Calculated properties

cubic Sc16Cu32AgGa15 [Im-3m] by r2SCAN meta-GGA -> modulus of rigidity (G) 43 GPa, E 115 GPa
tetragonal Ni4Al(211) surface [I4/m] by r2SCAN meta-GGA -> E_surf 2.5 J/m²
orthorhombic MgFeIr [Cmcm] by r2SCAN meta-GGA -> cell volume per atom 15 A^3/atom
monoclinic SrHg2Te3 [Cc] by r2SCAN+rVV10 -> calculated density 7.05 g/cm3, E_compound − E_competing phases 118 meV atom⁻¹, atomization energy per atom 2.47 eV per atom